DFT results

YPd2Ga (10-12) surface in P63/mmc / DFT (PBEsol) / surface energy per unit area 1.39 J m-2
Fe4Ni5Al10 (11-23) surface in R-3m / r2SCAN meta-GGA / surface energy per unit area 2.05 J m-2